First-principles data

With LAK on r2SCAN geometries, we obtain for 4H-SiC (space group P6₃mc) with 1.56% of the C atoms replaced by Be (7.6×10²⁰ cm⁻³) (dopants: neutral and periodic, site: quasi-cubic, neighbors: 4 Si, lattice: undoped r2SCAN, site symmetry: 3m, SOC: off) (remark: not checked against measurements; another form is close in energy, and other methods may prefer it; the valence band edge is ill-defined) a calculated mean energy of the lowest minority-spin Be p level in the gap (above the valence band edge) of 0.84 eV, a calculated bottom of the lowest minority-spin Be p level in the gap (above the valence band edge) of 0.73 eV, a calculated top of the lowest minority-spin Be p level in the gap (above the valence band edge) of 0.93 eV, a filling of the lowest minority-spin Be p level in the gap of 100 % and a share on Be of the lowest minority-spin Be p level in the gap of 28 %.